Calculated properties

c-boron nitride, S-on-N substitution adjacent to a Be-on-B substitution, charge 0, atom: Be with 3 N at 1.61 Å and 1 S at 1.85 Å, part of the defect by r²SCAN → QTAIM atomic charge of Be in the ground state 1.64 e
AlN in F-43m, Be on Al's site at the intrinsic stacking fault on (111), charge -1 by r²SCAN (VASP) → Bader charge on Be at the site closest to the fault plane 1.7 e, minimum Be–N separation for the site nearest the fault plane 1.810 Å, off-site shift Δr(Be) at the site closest to the fault 0.03 Å, QTAIM charge of Be at a site remote from the fault 1.7 e, distance from Be to its nearest N neighbor in the bulk-like region far from the fault 1.839 Å, distance of the Be atom from its ideal site in the bulk-like region far from the fault 0.00 Å
an extra Be atom in organosilicate glass (SiCOH) with two methyl groups to three Si, charge +2, mean over cells' lowest sites by r²SCAN (remark: the glass is a bond-switching model) → Bader charge on the Be atom 1.78 e, total magnetization 0.0 Bohr magnetons
titanium disilicide in Cmcm, Be interstitial migration, axes a < c < b by r²SCAN → net Bader charge of the Be atom in the transition state 1.17 e, μ(Be) at the transition state 0 Bohr magnetons, transition-state relaxation volume 12.3 Å^3, minimum Be-Si distance at the transition state 2.03 Å, minimum Be-Ti distance at the transition state 2.46 Å
4H-silicon carbide in P6_3mc, Be-on-C substitution, 4H polytype, charge +2, on the C site with 4 Si at 1.89 Å, atom: Be with 3 C at 1.83 to 1.84 Å and 6 Si at 2.20 to 2.44 Å, part of the defect by r²SCAN → QTAIM atomic charge of Be in the ground state 1.52 e
gallium arsenide, Ga-on-As antisite defect adjacent to a Be-on-Ga substitution, charge -1, atom: Be with 3 As at 2.21 Å, part of the defect by r²SCAN → QTAIM atomic charge of Be in the ground state 1.53 e
molybdenum in Im-3m, substitutional Be atom by r²SCAN → Bader charge on Be 0.71 e, Be magnetic moment 0 Bohr magnetons, Ω_rel -5.2 Å^3, closest Be-Mo contact 2.73 Å
tantalum carbide in Fm-3m, Be-on-Ta substitution by r²SCAN → Bader charge on Be 1.71 e, Be magnetic moment 0 Bohr magnetons, Ω_rel -2.3 Å^3, closest Be-C contact 1.88 Å